The recoil ejection of HfF5 from the surface of m-HfO2(001), bare and reconstructed, then with O replaced by 2 F at 8.5 per nm² (Hf at z_top − 1.57 Å (z_top = highest atom), HfF5 kicked as one unit along the outward normal with its shared ligands, bonded to the surface via 1 Hf-O, 1 Hf-F and 5 F-Hf, A = 1.06 nm², T = 0 K) was studied in r2SCAN+rVV10 on r2SCAN geometries (remark: not checked against measurements), where its frozen-atom removal energy (to take neutral HfF5 far away with every atom frozen) equals 14.75 eV.
The recoil ejection of Cl from the surface of HCl-modified H-Si(111) (originally one H on each top Si, 3.5 HCl/nm² added) (T = 0 K, cell area A = 1.15 nm², outward recoil ⊥ surface, outermost Cl bound to 1 surface Si) was studied in r2SCAN+rVV10 on r2SCAN geometries (remark: the same calculation in r2SCAN missed its lab check on differences between elements' cohesive energies), where its frozen-atom removal energy (to take neutral Cl far away with every atom frozen) equals 4.49 eV.
The recoil ejection of SiF2(OH) from the surface of α-cristobalite SiO2(101) pre-covered with 4.9 F/nm² and then loaded with 3.7 HF/nm² (whole SiF2(OH) group kicked along the outward surface normal, 1 Si–O bond to the surface, group's Si atom 1.03 Å below the topmost atom, 1.63 nm² cell, 0 K) was studied in r2SCAN+rVV10 on r2SCAN geometries (remark: not checked against measurements), where its frozen-atom removal energy (to take neutral SiF2(OH) far away with every atom frozen) equals 6.95 eV.
Within r2SCAN meta-GGA, the recoil ejection of AlF from the surface of F/Al(111) at a coverage of 3.6 atoms/nm² (kick away from the surface along its normal, on AlF as a whole, 3 Al-Al and 2 Al-F anchoring bonds, Al 1.57 Å below the topmost atom, 0.83 nm² cell, 0 K) (remark: this method missed its lab check on differences between elements' cohesive energies) is found to have a frozen-atom removal energy (to take neutral AlF far away with every atom frozen) of 3.82 eV.